* Fe2Au5Si in Pbam, #55: r²SCAN+rVV10 (remark: not the ground state) energy of formation 0.2 eV/atom
* Mg3Pd3P4 in P-43m: DFT-PBEsol energy of formation -0.4 eV/atom
* Ba4RhP in C2/m, #12: DFT-r2SCAN energy of formation -0.6 eV/atom
* ordered Cd0.4Hg0.6Se in I-4m2, #119: PBEsol+D3(BJ)+SOC (remark: doubtful: it includes the strain energy of another functional's geometry) energy of formation -0.3 eV/atom
* Nb5MoRu4 in P4/mmm, #123: DFT-HSE06 (remark: doubtful: it includes the strain energy of another functional's geometry) energy of formation -0.3 eV/atom
* CsGaSe3 in Cc, #9: DFT-r2SCAN energy of formation -0.9 eV/atom
* InAl2GaAs2Bi2 in Cm, #8: DFT-r2SCAN energy of formation -0.2 eV/atom
* Mg4Hg3S6Se in R3m, #160: SevenNet-0 (machine-learned potential) energy of formation -0.8 eV/atom
* MnAuZn6 in P4/mmm, #123, spin-polarized, FM: DFT-PBEsol energy of formation -0.1 eV/atom
* Ta2Co12AlGa in I4/mmm: DFT-PBEsol energy of formation -0.2 eV/atom
* Ta5Se4 in I4/m, #87: DFT-PBEsol energy of formation -0.5 eV/atom
* GaBNP in Cmm2, #35: r²SCAN+D3(BJ) energy of formation -0.3 eV/atom
* Y2HfZrRh12 in I4/mmm, #139: PET-OMat-S (machine-learned potential) energy of formation -0.6 eV/atom
* MnFeSi in Cm, #8: DFT-r2SCAN energy of formation -0.2 eV/atom
* Ni7AuSn8 in P-3m1, #164: vdW-DF energy of formation 0.0 eV/atom
* MnFeSn2 in P4/mmm, #123: PET-OMat-S (machine-learned potential) (remark: not the ground state) energy of formation 0.3 eV/atom